Simulation summary

GGA-PBE run on (11-20)-oriented AlWCN surface in P3m1, 4.7 Å film finished: E_surf = 1.72 J m⁻²
vdW-DF-C09 run on L10 NiPt in P4/mmm, (110) surface, 11.4 Å film (remark: doubtful: it includes the strain energy of another functional's geometry) finished: E_surf = 2.85 J m⁻²
GGA-PBE run on (010)-oriented Ga5AlAs6 surface in Cm, 18.3 Å film (remark: doubtful: the reference from which the result counts may be unsound) finished: E_surf = 0.57 J m⁻²
GGA-PBE run on HfTiS4 in Pc, (010) surface, 18.6 Å film finished: E_surf = 0.76 J m⁻²
BLYP run on (100)-oriented HfTiN surface in Pmn2_1, 7.9 Å film (remark: doubtful: it includes the strain energy of another functional's geometry) finished: E_surf = 2.04 J m⁻²
PET-OMat-S (machine-learned potential) run on CuInO2 (copper indium oxide) in P3m1, (11-20)-oriented surface, 8.6 Å film finished: E_surf = 0.46 J m⁻²
MACE-MPA-0+D3(BJ) (machine-learned potential) run on (11-20)-oriented MgZnTe2 surface in R3m, 8.8 Å film finished: E_surf = 0.42 J m⁻²
GGA-PBE run on ZrTaC2 in R-3m, (10-10) surface, 5.6 Å film (remark: doubtful: it includes the strain energy of another functional's geometry) finished: E_surf = 3.60 J m⁻²
MACE-MPA-0 (machine-learned potential) run on Al2O3 (alumina) in R3m, (11-20)-oriented surface, 9.1 Å film finished: E_surf = 1.38 J m⁻²; vs experiment: Al2O3 (phase not stated): mean surface energy = 0.905 J/m² (face)
PET-OMat-S (machine-learned potential) run on (010)-oriented CoPdSi2 surface in P2_1/m, 9.9 Å film finished: E_surf = 1.68 J m⁻²
optB86b-vdW run on (100)-oriented B3Sb2As surface in Imm2, 3.6 Å film (remark: doubtful: it includes the strain energy of another functional's geometry) finished: E_surf = 1.13 J m⁻²
GGA-PBEsol run on hcp Ru in P63/mmc, (0001) surface, 17.0 Å film finished: E_surf = 3.02 J m⁻²
r²SCAN run on (11-20)-oriented wurtzite cadmium sulfide surface, 8.2 Å film (remark: doubtful: it includes the strain energy of another functional's geometry) finished: E_surf = 0.42 J m⁻²
GGA-PBE run on (11-20)-oriented w-boron nitride surface in P6_3mc, 12.7 Å film (remark: doubtful: it includes the strain energy of another functional's geometry) finished: E_surf = 2.21 J m⁻²
GGA-PBE run on (001)-oriented low-temperature Ni3Sn2 surface, 12.3 Å film finished: E_surf = 1.11 J m⁻²
GGA-PBE run on InScO3 in P63/mmc, (10-10) surface, 9.0 Å film finished: E_surf = 1.02 J m⁻²
PET-MAD-S 1.6 (machine-learned potential) run on (0001)-oriented beta-germanium nitride surface in P6_3/m, 7.7 Å film finished: E_surf = 2.28 J m⁻²
GGA-PBEsol run on (11-20)-oriented GaSbP6 surface in R3m, 18.2 Å film finished: E_surf = 0.42 J m⁻²
revPBE run on (10-10)-oriented Ta2VC3 surface in P-3m1, 10.8 Å film (remark: doubtful: it includes the strain energy of another functional's geometry) finished: E_surf = 3.19 J m⁻²
MACE-MPA-0 (machine-learned potential) run on zinc-blende GaBi in F-43m, (110) surface, 4.5 Å film finished: E_surf = 0.27 J m⁻²
PBEsol+D3(BJ) run on (110)-oriented chalcopyrite silver gallium selenide surface, 8.6 Å film (remark: doubtful: it includes the strain energy of another functional's geometry) finished: E_surf = 0.58 J m⁻²
revPBE run on (111)-oriented L12 Ni3Pt surface in Pm-3m, 6.3 Å film (remark: doubtful: it includes the strain energy of another functional's geometry) finished: E_surf = 1.60 J m⁻²
CHGNet 0.3.0 (machine-learned potential) run on Sc2Al in P63/mmc, (11-20) surface, 4.9 Å film finished: E_surf = 0.84 J m⁻²
GGA-PBE run on (001)-oriented α-TiPt surface, 4.8 Å film (remark: doubtful: it includes the strain energy of another functional's geometry) finished: E_surf = 1.87 J m⁻²
GGA-PBE run on HfNbC2 in R-3m, (11-20) surface, 4.8 Å film finished: E_surf = 3.43 J m⁻²
GGA-PBE run on Cu2CdSn in P-6m2, (11-20) surface, 4.2 Å film finished: E_surf = 0.76 J m⁻²
GGA-PBE run on (010)-oriented TiRuO4 surface in Cmmm, 6.7 Å film finished: E_surf = 0.47 J m⁻²
PBE+D3(BJ) run on Cd2SSe in P3m1, (11-20) surface, 8.4 Å film (remark: doubtful: it includes the strain energy of another functional's geometry) finished: E_surf = 0.45 J m⁻²
r²SCAN run on (11-20)-oriented bismuth-I surface, 6.9 Å film (remark: doubtful: it includes the strain energy of another functional's geometry) finished: E_surf = 0.43 J m⁻²; vs experiment: Bi (phase not stated): mean surface energy = 0.5 J/m² (513 K)
GGA-PBE run on (101)-oriented Ni3Zn2Al surface in P4/mmm, 8.0 Å film finished: E_surf = 1.79 J m⁻²
r²SCAN run on (11-20)-oriented Si4C surface in R3m, 3.5 Å film finished: E_surf = 0.71 J m⁻²
r²SCAN run on (010)-oriented WIrO4 surface in Cmmm, 13.4 Å film (remark: doubtful: it includes the strain energy of another functional's geometry) finished: E_surf = 1.03 J m⁻²